{"formula": "SrNi5As3", "sg": "Cmcm", "xc": "r2SCAN meta-GGA", "crystal density [g/cm3]": 7.50, "E_compound − E_competing phases [meV atom⁻¹]": -61, "cohesive energy per atom [eV atom⁻¹]": 4.29, "density of states at the Fermi energy [per eV per atom]": 0.51}